BeAu₂I₄ (I4₁/a) / an optimally tuned hybrid (PBE-based) / tuned short-range exact-exchange mixing parameter: 43.2 % / spread of the WF selected for tuning: 2.34 Å²
TlAlO₂ (R32) / an optimally tuned hybrid (PBE-based) / tuned short-range exact-exchange mixing parameter: 27.5 % / spread of the WF selected for tuning: 1.25 Å²
Sr3Be4N4Te (I4/mcm) / an optimally tuned hybrid (PBE-based) / tuned short-range exact-exchange mixing parameter: 37.6 % / spread of the WF selected for tuning: 3.25 Å²
Cs2InAlO4 (I-4) / an optimally tuned hybrid (PBE-based) / tuned short-range exact-exchange mixing parameter: 27.6 % / spread of the WF selected for tuning: 3.19 Å²